First-principles data

According to r²SCAN, Pt3TiLa2Ge4 (P-4m2, tetragonal) has a lanthanum electric field gradient (V_zz) of 4.16 ×10²¹ V/m², a η_Q(La) of 0.45, a modulus of the lanthanum nuclear quadrupole coupling e²Qq/h of 20.7 MHz, a highest zero-field quadrupole resonance frequency of the La nuclei of 4.35 MHz, a titanium electric field gradient (V_zz) of -0.16 ×10²¹ V/m² and a η_Q(Ti) of 0.00.

According to r²SCAN, Pd4TiHf2Sb4 (Pm, monoclinic) has a volume per atom of 20.2 Å³/atom.

At the r²SCAN level, Ga3RhScY2Si2 (Amm2, orthorhombic) shows a wavelength of the dip in R(λ) of 550 nm and a reflectance R(λ_dip) of 47 %.

According to r²SCAN, PuScCa2O6 (P2_1/c, monoclinic) has an E_above_hull of 21 meV atom⁻¹, a cohesive energy of the solid of 6.23 eV per atom, a ρ of 5.87 g/cm^3 and a formation energy with SOC of -3.420 eV per atom.

According to r²SCAN+U, FeNiFrF6 (Imma, orthorhombic) has a VB effective density of states at 300 K of 1.5e+20 per cm³, an energy separation to the next valence band of the same spin of 0.24 eV and an energy spacing ΔE between the α- and β-spin valence-band tops of 0.08 eV.

At the HSE level, ScLiGeSe3 (P2_1/m, monoclinic) shows a calculated band-gap energy of 1.64 eV.

At the r²SCAN level, BiNi4Sc (F-43m, cubic) shows a smallest nickel–nickel separation d_min of 2.44 Å, a shortest Ni–Bi bond length of 2.88 Å and a shortest Sc–Ni bond length of 2.88 Å.

At the r²SCAN+U shifted to the HSE06 gap level, W2FeYO8 (P-1, triclinic) shows a calculated onset–gap separation (E_onset − E_gap) of 0.53 eV, a photon energy hν at the 10 per micron onset of direct absorption of 4.03 eV, a direct absorption coefficient at 589 nm of 2.1 per μm and an ideal PCE at 0.5 μm absorber thickness (direct transitions only) of 17.7 %.

According to r²SCAN+rVV10 shifted to the HSE06 gap, Ba3In2P4 (C2/c) has a RI (long-wavelength limit) of 2.92, an electronic dielectric constant of 8.52, a n(589 nm) of 3.57, a birefringence in the long-wavelength limit of 0.194, an optical birefringence at 589 nm of 0.487 and a photon energy hν at the 1 per micron onset of direct absorption of 2.09 eV.

At the r²SCAN level, ZnSrBa4 (P4/mmm, tetragonal) shows a net spin moment of 0.00 Bohr magnetons per atom.

At the r²SCAN+rVV10 level, Pb2SCl2 (P-3m1, trigonal) shows a volume per atom of 28.6 Å³/atom.

According to r²SCAN+rVV10, LiK5O2S (P4/mmm, tetragonal) has a hole effective mass in the ab plane of 2.5 m₀.

At the r²SCAN level, MgAlO5As (C2/c, monoclinic) shows an average Bader volume of Mg of 5.1 Å3, an average Bader volume of Al of 3.2 Å3, an average Bader volume of As of 7.7 Å3 and an average Bader volume of O of 14.7 Å3.

At the r²SCAN level, AuZr2ScN (P4/mmm, tetragonal) shows a mean Bader charge on scandium atoms of 1.56 e, a mean Bader charge on zirconium atoms of 1.57 e, a mean Bader charge on gold atoms of -2.63 e and a mean Bader charge on nitrogen atoms of -2.07 e.

At the r²SCAN+rVV10 level, TiInBa2Se5 (Cmc2_1, orthorhombic) shows a Ba 5p electron count per atom (filled states) of 6.0, a centre of gravity of the occupied Ba 5p states with respect to the top of the valence band of -13.24 eV, an In 5s electron count per atom (filled states) of 1.0, a centre of gravity of the occupied In 5s states with respect to the top of the valence band of -7.08 eV, an In 5p electron count per atom (filled states) of 1.7 and a Ti 3d electron count per atom (filled states) of 2.6.

According to r²SCAN, VBeCsO4 (Pnma, orthorhombic) has a CBM effective mass of 3.00 m₀.

At the r²SCAN level, SnGa3Pd12 (P4/mmm, tetragonal) shows an absorption cross section per unit volume of a small sphere in water from 400 to 700 nm of 13 μm²/μm³ and an absorption cross section per unit volume of a small sphere in water from 700 to 1350 nm of 3.7 μm²/μm³.

According to r²SCAN+rVV10 shifted to the HSE06 gap, AlCa3As3 (Cmce, orthorhombic) has a RI (long-wavelength limit) of 2.86, an electronic dielectric constant of 8.19, a n(589 nm) of 3.40, a birefringence in the long-wavelength limit of 0.060, an optical birefringence at 589 nm of 0.158 and a photon energy hν at the 1 per micron onset of direct absorption of 2.07 eV.

According to r²SCAN, Zn2Ni3La (P6/mmm, hexagonal) has a G-modulus of 49.5 GPa, an elastic modulus of 131 GPa, a Poisson's ratio of 0.32, a ρ of 8.09 g/cm^3, an inverse volume compressibility of 121 GPa and a universal anisotropy factor A_U of 0.08.

At the r²SCAN level, Pt2RhNi3 (P4/mmm, tetragonal) shows a Fermi-level density of states g(E_F) in the presence of SOC of 0.97 per eV per atom and a SOC-corrected cohesive energy of 4.94 eV per atom.

At the r²SCAN+U shifted to the HSE06 gap level, Rb2KMoO4 (C2) shows a RI (long-wavelength limit) of 1.79, an electronic dielectric constant of 3.21, a n(589 nm) of 1.86, a birefringence in the long-wavelength limit of 0.069, an optical birefringence at 589 nm of 0.078 and a photon energy hν at the 1 per micron onset of direct absorption of 2.59 eV.

According to r²SCAN, TaFeGe (Pnma) has a worst-axis resistivity scaling figure of merit ρ_0 × λ of 29.7 ×10⁻¹⁶ Ω m².

According to r²SCAN, Mn8MoNb3 (P1, triclinic) has a volume per atom of 14.4 Å³/atom.

According to r²SCAN, Ba3Zn4Ge4 (Immm) has a real permittivity ε′ at 633 nm of 10 and an ε_2 at 633 nm of 19.

At the r²SCAN level, AmNaPO4 (P3m1, trigonal) shows a calculated direct gap E_g^dir of 0.26 eV and a calculated E_g^SOC of 0.00 eV.

According to r²SCAN, Ga5MgSc4 (P4/mmm, tetragonal) has a spectral width of the hyperbolic regime of 0.00 eV and an average interband contribution to Im(ε) in the 800–2500 nm range of 39.

According to r²SCAN, MgP2 (Cmce, orthorhombic) has an average Bader volume of Mg of 6.3 Å3 and an average Bader volume of P of 25.0 Å3.

According to HSE, CrMn3Te8 (R-3m, rhombohedral) has a calculated band-gap energy of 0.00 eV.

According to r²SCAN+rVV10, Pb4RaSe5 (Immm, orthorhombic) has an energy offset between the first and second valence bands of 0.38 eV.

At the r²SCAN level, AlScZn3O6 (R3m, rhombohedral) shows a calculated direct gap E_g^dir of 2.61 eV.

At the HSE level, HoCoB5O10 (P21/c) (remark: 4f levels left out) shows a calculated direct gap E_g^dir of 5.05 eV.

According to r²SCAN, Mg3YLa4 (P4/mmm, tetragonal) has a mean Bader charge on lanthanum atoms of 0.50 e, a mean Bader charge on yttrium atoms of -0.16 e and a mean Bader charge on magnesium atoms of -0.61 e.